vdW-DF2 run on trigonal Ge2SbGaTe5 in P3m1, No. 156 finished: electronic DOS in a window of about ±0.4 eV centered on the Fermi energy = 0.332 states/eV per atom
revTPSS run on hexagonal Pd3Ru in P63/mmc, No. 194, neutral antisite Pd on the Ru sublattice, 24-atom supercell finished: electronic DOS in a window of about ±0.4 eV centered on the Fermi energy = 1.385 states/eV per atom, degree of spin polarisation around EF = 1.32 %, total magnetic moment per cell = 9.904 μB, largest local magnetic moment (spin contribution) = 1.323 μB